CePtH5 in Imm2 | DFT-r2SCAN | nearest neighbours (Pt–H): 1.64 Å | nearest neighbours (Ce–H): 2.37 Å
Ca2Pt3CuAl4 in P-4m2 | DFT-r2SCAN | unscreened plasma energy of free electrons: 4.80 eV | least unscreened plasma energy over polarisations: 3.58 eV | lowest plasmon: 13.98 eV | plasmonic quality −ε1/ε2 at 633 nm: 1.2 | sunlight absorbed by an opaque piece: 27 % | daylight through a 10 nm film: 34 %
Ca2Cu4Zn3Al in P-4m2 | DFT-r2SCAN | absorption of a small sphere in water (400 to 700 nm): 28 μm²/μm³ | absorption of a small sphere in water (700 to 1350 nm): 2.2 μm²/μm³
NaCdPO4 (sodium cadmium phosphate) in Pnma | DFT-r2SCAN | elastic constant (C44): 37.0 GPa | elastic constant (C55): 46.9 GPa | elastic constant (C66): 36.6 GPa
Na3AlBi2 in Ibam | r2SCAN+rVV10 | volume: 29.0 Å³/atom
GdY3Au4 in Pm | DFT-r2SCAN | sizes of spin moments (with spin-orbit coupling, Gd): 7.09 μB
SrCaMnWO6 in F-43m | r2SCAN+U | mean electron mass: 2.20 m_e
SrHCl3 in P21/c | DFT-r2SCAN | electron mass (at 4° from [10−1]): 0.40 m_e | electron mass (along b): 0.45 m_e | electron mass (at 22° from [101]): 0.48 m_e
K2Ac2Zr3O10 in I4/mmm | DFT-r2SCAN | mean electron mass: 0.58 m_e
C22H24N4O8 in P-1 | r2SCAN+rVV10 | calculated least direct gap: 1.43 eV
La2In5Ge in Pbam | DFT-r2SCAN | states at the Fermi level per eV per atom of its element (La 5d): 0.46 | states at the Fermi level per eV per atom of its element (La 4f): 0.11 | states at the Fermi level per eV per atom of its element (In 5s): 0.068 | states at the Fermi level per eV per atom of its element (In 5p): 0.28 | states at the Fermi level per eV per atom of its element (Ge 4s): 0.072 | states at the Fermi level per eV per atom of its element (Ge 4p): 0.28
NaTc12Br25 in P-1 | r2SCAN+rVV10 | hole density of states mass: 5.8 m_e | effective density of valence states at 300 K: 3.5e+20 per cm³ | distance to the next valence band: 0.05 eV
ZrPd7 in I4/mmm | DFT-r2SCAN | electrons per atom (filled shells, Zr 4d): 2.7 | band centre from the Fermi level (filled shells, Zr 4d): -3.16 eV | electrons per atom (filled shells, Pd 4d): 9.3 | band centre from the Fermi level (filled shells, Pd 4d): -2.64 eV
SrZn2P2 in I4/mmm | r2SCAN shifted to the HSE06 gap | calculated onset above band gap: 0.61 eV | onset of direct absorption at 10 per μm: 2.81 eV | direct absorption at 589 nm: 3.8 per μm | efficiency of an ideal solar cell 0.5 μm thick by direct absorption: 16.2 %
KTlMoCl6 in P-31c | r2SCAN+U+rVV10 | electron mass (in the ab plane): 5.6 m_e
Sr6AlIr2O12 in C2/m | DFT-r2SCAN | bulk modulus: 141 GPa